{"formula": "SnHfS4", "case": "P_S defect (next to 1 Hf and 2 Sn) in a sheet, x_P = 12.5%", "xc": "hybrid DFT (HSE06)", "remark": "doubtful", "electron affinity [eV]": 5.65}
{"formula": "NbCoP", "sg": "Pnma", "case": "(010) surface, 7.1 Å film", "xc": "HISS", "electron affinity [eV]": 4.44}
{"formula": "ordered GaSe0.75S0.25", "sg": "C2/m, no. 12", "case": "two-dimensional crystal, thickness of 2 layers", "xc": "r2SCAN+D3(BJ)", "electron affinity [eV]": 3.76}
{"formula": "CrS2", "sg": "R3m", "case": "sheet, 2 layers", "xc": "LAK", "electron affinity [eV]": 5.15}
{"formula": "ordered Hf0.5Ti0.5Te2(110) surface", "sg": "Imma, no. 74", "case": "5.5-Å-thick slab", "xc": "WC", "electron affinity [eV]": 4.75}
{"formula": "Na2CsH2F(010) surface", "sg": "Immm, no. 71", "case": "11.5-Å-thick slab", "xc": "MS1", "electron affinity [eV]": 0.59}
{"formula": "CsHS(101) surface", "sg": "I4/m, no. 87", "case": "18.0-Å-thick slab", "xc": "DFT-PBEsol", "electron affinity [eV]": 1.08}
{"formula": "ordered Cd0.8Zn0.2S0.8Te0.2(100) surface", "sg": "I-4m2, no. 119", "case": "8.3-Å-thick slab", "xc": "DFT (r2SCAN)", "electron affinity [eV]": 4.01}
{"formula": "SrCa8Bi6", "sg": "R-3", "case": "(0001) surface, 14.5 Å film", "xc": "HISS+SOC", "electron affinity [eV]": 2.17}
{"formula": "Ba2HgAsBi", "sg": "Cmc21", "case": "(110) surface, 9.2 Å film", "xc": "hybrid DFT (HSE06)", "electron affinity [eV]": 1.75}
{"formula": "ordered PbS0.5Se0.5(001) surface", "sg": "I4_1/amd, no. 141", "case": "9.0-Å-thick slab", "xc": "DFT (r2SCAN)", "electron affinity [eV]": 3.54}
{"formula": "BaKSb(110) surface", "sg": "F-43m, no. 216", "case": "8.6-Å-thick slab", "xc": "hybrid DFT (HSE06)", "electron affinity [eV]": 2.21}
{"formula": "ordered W0.5Mo0.5S2", "sg": "Cmm2, no. 35", "case": "two-dimensional crystal, thickness of 3 layers", "xc": "optB88-vdW", "electron affinity [eV]": 4.34}
{"formula": "Pt3HfSe8", "sg": "C2/m, no. 12", "case": "two-dimensional crystal, thickness of 2 layers", "xc": "HSE12s+SOC", "remark": "doubtful: this k-mesh is coarse for a metal", "electron affinity [eV]": 4.65}
{"formula": "ZnBeSe2(010) surface", "sg": "Pmc2_1, no. 26", "case": "19.8-Å-thick slab", "xc": "DFT (r2SCAN)", "electron affinity [eV]": 2.94}
{"formula": "ThOHCl", "sg": "R-3m, no. 166", "case": "two-dimensional crystal, thickness of 3 layers", "xc": "rVV10", "electron affinity [eV]": 4.15}
{"formula": "Ca2ScOsO6", "sg": "P21/c", "case": "(010) surface, 8.4 Å film", "xc": "DFT (r2SCAN)", "remark": "not the ground state", "electron affinity [eV]": 4.20}
{"formula": "CuSnBaSe3(010) surface", "sg": "P2_1/m, no. 11", "case": "8.3-Å-thick slab", "xc": "DFT-PBEsol", "electron affinity [eV]": 3.59}
{"formula": "VCoO4(100) surface", "sg": "C2/m, no. 12", "case": "5.5-Å-thick slab", "xc": "r2SCAN+rVV10", "electron affinity [eV]": 6.66}
{"formula": "Ti2N2O(010) surface", "sg": "Cmc2_1, no. 36", "case": "12.0-Å-thick slab", "xc": "DFT-PBEsol", "electron affinity [eV]": 2.63}
{"formula": "La2LiO3H(010) surface", "sg": "Immm, no. 71", "case": "3.7-Å-thick slab", "xc": "BLYP+D3", "electron affinity [eV]": 0.50}
{"formula": "CdAt2", "sg": "P-3m1, no. 164", "case": "two-dimensional crystal, thickness of 3 layers", "xc": "HSE06+D3", "electron affinity [eV]": 3.93}
{"formula": "O3-TiNaS2(11-20) surface", "case": "6.9-Å-thick slab", "xc": "HISS", "remark": "doubtful", "electron affinity [eV]": 3.51}
{"formula": "GaRbCs2F6(110) surface", "sg": "Fm-3m, no. 225", "case": "6.5-Å-thick slab", "xc": "r2SCAN+rVV10+SOC", "electron affinity [eV]": 1.11}
{"formula": "Si2CSn(100) surface", "sg": "Fmm2, no. 42", "case": "16.5-Å-thick slab", "xc": "r2SCAN+SOC", "electron affinity [eV]": 4.09}
{"formula": "BiCa2F(001) surface", "sg": "P2_1/c, no. 14", "case": "3.4-Å-thick slab", "xc": "vdW-DF3-opt1", "electron affinity [eV]": 2.97}
{"formula": "SbGaS2Te", "sg": "Cc", "case": "(010) surface, 13.9 Å film", "xc": "DFT (r2SCAN)", "electron affinity [eV]": 4.13}
{"formula": "Pb3Se2Te(11-20) surface", "sg": "P-3m1, no. 164", "case": "8.8-Å-thick slab", "xc": "hybrid DFT (HSE06)", "electron affinity [eV]": 3.45}
{"formula": "CoCaF4(001) surface", "sg": "I4_1/a, no. 88", "case": "8.2-Å-thick slab", "xc": "r2SCAN+rVV10", "electron affinity [eV]": 3.47}
{"formula": "Al2InP2As(10-10) surface", "sg": "P6_3mc, no. 186", "case": "10.4-Å-thick slab", "xc": "DFT (LDA)", "electron affinity [eV]": 4.21}
{"formula": "Bi2InO4F", "sg": "C2/m", "case": "(010) surface, 5.1 Å film", "xc": "DFT-PBEsol", "electron affinity [eV]": 4.24}
{"formula": "CsIF(101) surface", "sg": "I4/mmm, no. 139", "case": "8.5-Å-thick slab", "xc": "DFT-PBEsol", "electron affinity [eV]": 2.52}